Calculated properties

amorphous Al2O3 surface at a coverage of 7.2 OH per nm², F atom (bonded to C, and to Al of the surface) of intact adsorbed CH2F2, coverage 0.90 per nm² / HSE06 ΔSCF on r²SCAN+rVV10 geometries (remark: not checked against measurements; one small patch, and a learned potential made the glass; the surface is metastable, as it has a lower form) / core-level F 1s binding-energy shift (relative to F bonded to C in gaseous CH2F2): -0.16 eV
O(2×1)/Mo(110) with threefold-hollow adsorption at θ_O = 0.5, F atom (bonded to 3 Mo of the surface; one of 2 alike) of reacted F2 (split into 2 × F (on Mo)), coverage 0.89 per nm² / PBEsol ΔSCF on r²SCAN+rVV10 geometries (remark: not checked against measurements; other products may be lower) / core-level F 1s binding-energy shift (relative to F bonded to F in gaseous F2, after adding the adsorbate-free surface's work function): -7.21 eV
bare Si(100), with buckled dimers (p(2×2)), F atom (bonded to Ta, and to Si of the surface) of intact adsorbed TaF5, coverage 0.85 per nm² / PBEsol ΔSCF on r²SCAN+rVV10 geometries (remark: not checked against measurements; partly dissociated, with a bond stretched by over 18%) / core-level F 1s binding-energy shift (relative to F bonded to Ta in gaseous TaF5, 1.88 Å from its heavy neighbour): -1.39 eV
bare, unpassivated (-111) surface of the monoclinic polymorph of HfO2, F atom (in F5Mo; bonded to Mo, and to Hf of the surface; one of 2 alike) of the adsorbed product of the step MoF6 → MoF5* + F*, coverage 0.76 per nm² / HSE06 ΔSCF on r²SCAN+rVV10 geometries (remark: not checked against measurements; the product may have lower forms) / core-level F 1s binding-energy shift (relative to F bonded to Mo in gaseous MoF6): -3.02 eV
low quartz (SiO2), F on the O site paired with B on the Si site (F_{O}–B_{Si}), charge 0, atom: F with 1 Si at 1.59 Å, part of the defect / PBEsol ΔSCF on r²SCAN geometries (remark: such values missed their lab check, which had only other elements) / core-level F 1s binding-energy shift (relative to F on O's site at charge +1): -3.53 eV